rhombohedral Al2As2Ga3N3 [R3m]; LDA; density of states within about 0.2 eV of the Fermi energy: 0.195 states/eV per atom
Mn3NiCu2Al6 [P2/m], at 4.5 GPa; SevenNet-0 (machine-learned potential); mean atomic volume: 12 A^3/atom